DFT-r2SCAN run on Nb2Ba3O8(01-15) (R-3, #148) finished: ionization energy = 6.43 eV
DFT-r2SCAN run on Cu4CaP3 (P4/mmm, #123) finished: volumetric mass density = 5.50 g/cm^3, energy above the convex hull of competing phases = -2 meV per atom, cohesive energy Ec = 3.96 eV/atom, Fermi-level density of states = 0.27 per eV per atom
DFT-HSE06 run on LiSiBO4 (I-4, #82) finished: computed band gap = 8.65 eV
DFT-r2SCAN run on AlY6Si2 (Immm, #71) finished: volumetric mass density = 4.36 g/cm^3, energy above the convex hull of competing phases = 6 meV per atom, cohesive energy Ec = 4.75 eV/atom, Fermi-level density of states = 0.61 per eV per atom
r2SCAN+rVV10 run on WCl4(20-1) (C2/m, #12) finished: surface energy per unit area = 0.14 J/m2
r2SCAN+rVV10 run on ullmannite-type PdSbS finished: B0 = 101 GPa
r2SCAN+U run on InMo4O6 (P4/mbm) finished: magnetization M = 0.00 μB per atom
DFT-r2SCAN run on Ni3Co3Fe (R3, #146) finished: magnetization M = 1.46 μB per atom
DFT-r2SCAN run on Ir2ScB2 (Fddd, #70) finished: B0 = 212 GPa
phonons at Γ and the response to a field (r2SCAN+rVV10) run on ZnAlAsS (R3m) finished: low-frequency dielectric constant used as input to AMSET = 9.7, effective polar phonon frequency in energy units = 40 meV
DFT-HSE06 run on Al2Sr3O6 (R-3, #148) finished: magnetization M = 0.00 μB per atom
r2SCAN+rVV10 run on Cu5Pt7 (Pmm2, #25) finished: computed band gap = 0.00 eV
DFT-r2SCAN run on Ta3C2(001) (Immm, #71) finished: surface energy per unit area = 2.31 J/m2
DFT-r2SCAN run on CuZnGa4 (Pmma) finished: rms electron velocity at the Fermi level = 10.85 10⁵ m/s, plasma frequency ωp along a = 8.20 eV, ħω_p,b = 5.82 eV, plasma frequency along the c axis = 7.76 eV
DFT-HSE06 run on InCu3O6 (Cmmm, #65) finished: Λ50 at 300 K (phonon BTE, HSE06) = 105.3 nm, fraction of the scattering of heat-carrying phonons arising from four-phonon (4ph) processes in an HSE06 Boltzmann transport calculation at 300 K = 12.3 %
DFT-r2SCAN run on ZrTe2O8 (C2/c, #15), temperature: 300, carriers: electrons, doping: 19 finished: longitudinal elastic constant supplied to AMSET = 273 GPa
r2SCAN+rVV10 run on wurtzite-stannite ZnCu2GeS4(010) (Pmn21, #31) finished: surface energy per unit area = 0.44 J/m2
DFT-HSE06 run on Rb2HfS4 (Pbca) finished: computed smallest direct gap = 3.11 eV
DFT-r2SCAN run on NbO5As (P4/nmm, #129) finished: elastic shear modulus = 53 GPa, Young modulus = 136 GPa
Ziman's formula (on r2SCAN's electron-phonon coupling, with PBEsol's spin-orbit correction) run on Al2CoHf6 (P-62m, #189) finished: phonon-limited temperature coefficient of resistivity α (300 K) = 0.349 % per K
DFT-r2SCAN run on CsCl-type CdO finished: magnetization M = 0.00 μB per atom
DFT-r2SCAN run on half-Heusler SnNiTh(210), spin-paired calculation finished: surface energy per unit area = 1.49 J/m2
DFT-r2SCAN run on Zn4OSe3 (P-43m), temperature: 300, carriers: holes, doping: 19 finished: maximum p-type thermoelectric figure of merit at 300 K (assumed κL) = 0.29
DFT-r2SCAN run on Al3Ni (Pnma, #62) finished: formation energy per atom = -0.41 eV/atom; vs experiment: formation enthalpy -0.394 eV/atom (ε, 298 K)